Simulation summary

crystal  system  functional  remark  standard deviation of the defect formation energy across sites (q = -1) [eV]
H at an interstitial site in a-InGaZnO₄  E_F = E_CBM, μ = ½E(H₂)  HISS  a learned potential made the glass; not checked against measurements; some of its traps are shallow in r2SCAN, and may ionise in a larger cell  0.40